Calculated properties

With GGA-PBEsol, we obtain for S<sub>B</sub> in BaIrRhB<sub>2</sub> (I-4m2, tetragonal) (1 out of 10) a mean density of states in a window of roughly ±0.4 eV centred on E<sub>F</sub> of 0.311 states/eV per atom.

With HSE03, we obtain for In substituting for Si in MnFe2Si (Fm-3m) (1 in 8) (remark: doubtful: the result may owe much to the strain of another method's geometry) a mean density of states in a window of roughly ±0.4 eV centred on E<sub>F</sub> of 0.513 states/eV per atom, a spin polarisation in the vicinity of the Fermi level of -43.73 %, a total spin magnetic moment of the cell of 65.66 μ_B and a maximum spin magnetic moment on a single atom of 3.432 μ_B.

With r²SCAN+D3(BJ)-ATM, we obtain for CaMg26Sc18Ru9 (P4/mmm) a mean density of states in a window of roughly ±0.4 eV centred on E<sub>F</sub> of 0.424 states/eV per atom.

Calculations on neutral v<sub>B</sub> (next to 2 N) in B<sub>3</sub>NPAs (Cm, monoclinic) (24 atoms per supercell) with GGA-PBEsol yield a mean density of states in a window of roughly ±0.4 eV centred on E<sub>F</sub> of 0.178 states/eV per atom.